A Ti atom (in C4H12O4Ti; bonded to 4 O, and to Cl of the surface) of reacted Ti(OMe)4 (turned into C4H12ClO4Ti (with Cl from the slab, on Si)) on Si(100)-(2×1), with one Cl on each dimer atom (coverage 0.85 per nm²) was studied in r²SCAN ΔSCF on r²SCAN+rVV10 geometries (remark: not checked against measurements; other products may be lower; less sure for a transition metal in a compound), where its initial-state part of the Ti 2p3/2 shift (relative to Ti bonded to 4 O in gaseous Ti(OMe)4) equals 1.72 eV.